First-principles data

* Ta₂Nb₂Mo₃Pt (space group No. 47): LDA (remark: doubtful: it includes the strain energy of another functional's geometry) formation energy referenced to the Pmmm phases of Nb₄Mo₃Pt and Ta₄Mo₃Pt 0.036 meV atom⁻¹